First-principles data

LDA predicts that orthorhombic Ba2SrO3 in No. 71 has a Voigt–Reuss–Hill shear modulus of 49.51 GPa, a VRH Young's modulus of 125.8 GPa, a Voigt-Reuss-Hill Poisson ratio ν_VRH of 0.271, a longitudinal acoustic velocity (polycrystalline average) of 5.124 km s⁻¹, a shear sound speed (polycrystalline) of 2.874 km s⁻¹ and a Debye temperature from elastic constants of 357.2 K.

LAK predicts that rhombohedral Pt4Au3 in No. 166 (remark: doubtful: it includes the strain energy of another functional's geometry) has an E_form of 0.08 eV/atom.

PBE0 gives As replacing Se (AsSe) (next to 1 Cu and 1 Nb) in monoclinic KCu2NbSe4 in No. 6 (1 in 16) (remark: doubtful) a calculated largest energy gap near the Fermi level of 1.698 eV.

PBEsol predicts that monoclinic Zn4SeTeS2 in No. 8 has a longitudinal acoustic velocity (polycrystalline average) of 4.545 km s⁻¹, a shear sound speed (polycrystalline) of 2.387 km s⁻¹ and a Debye temperature from elastic constants of 283.3 K.

r2SCAN-L gives Ba2Cu3AuP8 in C2 (remark: doubtful: it includes the strain energy of another functional's geometry) an E_form of -0.41 eV/atom.

HSEsol gives the (11-20) surface of Co6PdNi in P3m1 (3.8 Å film) (remark: doubtful: it includes the strain energy of another functional's geometry) a surface energy per unit area of 1.82 J m⁻².

PBEsol gives the (010) surface plane of monoclinic ScBiSe3 in No. 11 (5.9 Å film) a calculated band gap Eg of 0.70 eV.

r2SCAN+rVV10 predicts that vanadium replacing Ti (next to 6 Al and 8 Ti) in rhombohedral Ti3Al2 in No. 166 (1 in 21) (remark: doubtful: the run may have ended in a false, metastable or unconverged electronic or spin state) has a substitution energy E_sub of 0.67 eV.

LDA predicts that the (110) surface plane of tetragonal Ba5Mg4Ga in No. 123 (8.8 Å film) has an electronic DOS in a window of about ±0.2 eV centered on the Fermi energy of 1.096 states/eV per atom.

r2SCAN+SOC predicts that the (10-11) surface plane of β-ThSi2 (10.7 Å film) has a work function Φ of 3.80 eV.

PBEsol gives the (010) surface of Mo2Si3Ge in Amm2 (4.6 Å film) a work function Φ of 4.33 eV.

r2SCAN gives Sn replacing Hf (SnHf) (site 3 of 5) in monoclinic Hf4InN in No. 10 (6.25% Sn) a lattice constant a of 5.447 Å, a lattice parameter b of 3.232 Å, a cell parameter along the c axis of 12.92 Å, an avg. dopant–NN distance (12 neighbors) of 3.177 Å and a relative change in volume per atom of 0.385 %.